Calculated properties

formula & case & theory & remark & result \\
\hline
the gas-phase dissociative ionization e⁻ + GaH2(NH2) → GaH2⁺ + NH2 + 2 e⁻ & - & CCSD(T)//ωB97X-D3(BJ) & not checked against measurements & reaction threshold energy from thermochemistry at 0 K 11.04 eV \\
perovskite SrTiO3 with 1 Mg for Sr in 4 formula units & stress-free, space group Pm, pseudocubic axes a ≤ b ≤ c, single domain at 0 K and fixed strain & r2SCAN+rVV10 with PBEsol's Born charges and ε∞ & this method missed its lab check; the cell is polar, so this may be a frozen ferroelectric's response; omits the quantum motion that keeps real SrTiO3 non-polar & mean static relative permittivity 62.6; static k-value in the a direction 58.0; static ε_r along b 106; ε_c(0) 24.2 \\
loss of one H atom from adsorbed NHN to the Ir(211) surface, leaving N2* and H* & - & r2SCAN+rVV10//rev-vdW-DF2 & not checked against measurements & ΔE of reaction with adsorbates at infinite separation -1.09 eV \\
neutral Mg atom interacting with a neutral Sn atom in vacuum & lowest-energy electronic solution found, interaction potential in units of the bare nucleus–nucleus Coulomb energy & scalar-relativistic r2SCAN & not checked against measurements & screening function of the repulsive pair potential at 1.1 Å 0.00860; screening function of the repulsive pair potential at 1.2 Å 0.00624; screening function of the repulsive pair potential at 1.3 Å 0.00462; screening function of the repulsive pair potential at 1.4 Å 0.00347; screening function of the repulsive pair potential at 1.5 Å 0.00261; screening function of the repulsive pair potential at 1.6 Å 0.00195 \\